Calculations on orthorhombic intermetallic Ni2Pd3Cu3 in Immm, orthorhombic with r²SCAN yield a mean Bader basin volume (Ni) of 11.1 Å³, a mean Bader basin volume (Pd) of 15.3 Å³ and a mean Bader basin volume (Cu) of 11.0 Å³.
With r²SCAN, we obtain for tetragonal intermetallic Ca3Ag2In in P4/mmm, tetragonal a mean Bader basin volume (Ca) of 15.3 Å³, a mean Bader basin volume (Ag) of 35.1 Å³ and a mean Bader basin volume (In) of 40.6 Å³.
Calculations on monoclinic intermetallic Cu6Au2Al in C2/m, monoclinic with r²SCAN yield a mean Bader basin volume (Cu) of 12.2 Å³, a mean Bader basin volume (Au) of 20.9 Å³ and a mean Bader basin volume (Al) of 6.7 Å³.
With r2SCAN+U, we obtain for monoclinic magnesium manganese chromium oxide MgMn3CrO8 in C2/m, monoclinic a mean Bader basin volume (Mg) of 4.8 Å³, a mean Bader basin volume (Mn) of 7.1 Å³, a mean Bader basin volume (Cr) of 7.9 Å³ and a mean Bader basin volume (O) of 13.1 Å³.